Computed values

Crystal	Space group	Case	Method	Remark	Result	expt.
WSSe	P3m1	2D sheet, thickness of 3 layers	HSE06@PBE	doubtful	ionization energy 5.87 eV	-
AlB4Sb5	Cm	S substituting for Sb (site 2 of 5), 1 in 15	PBE	-	lattice constant a 6.684 Å; lattice constant b 3.782 Å; lattice constant c 16.05 Å; mean distance from the doped site to its 4 nearest neighbours 2.275 Å; change in volume per atom -1.327 %	-
B1 ZrN	-	(110) surface plane, 6.4 Å thick film	PBEsol	-	surface energy 2.94 J/m²	-
TiO2	Pnma	(010) surface, 7.5 Å film	PBE	-	surface energy 0.35 J/m²	TiO2 (rutile, P42/mnm): mean surface energy = 2.2 J/m² (surface enthalpy)